Computed values

* Mg-Sn co-doped wurtzite GaN with 12.5% Mg and 12.5% Sn on the cation sites, stress-free, one quasi-random Ga36Mg6Sn6N48 cell: r2SCAN+rVV10 mean Z*_⊥(Ga), perpendicular to c 2.66 e, mean BEC of Ga along c 2.78 e, mean Z*_⊥(Sn), perpendicular to c 3.25 e, mean BEC of Sn along c 3.44 e, mean Z*_⊥(Mg), perpendicular to c 1.85 e, mean BEC of Mg along c 2.01 e
* Ca-Si co-doped wurtzite GaN with 16.7% Ca and 16.7% Si on the cation sites, (0001) film at 0% biaxial strain, one quasi-random Ga32Ca8Si8N48 cell: r2SCAN+rVV10 mean Z*_⊥(Ga), perpendicular to c 2.68 e, mean BEC of Ga along c 2.77 e, mean Z*_⊥(Ca), perpendicular to c 2.21 e, mean BEC of Ca along c 2.28 e, mean Z*_⊥(Si), perpendicular to c 3.17 e, mean BEC of Si along c 3.23 e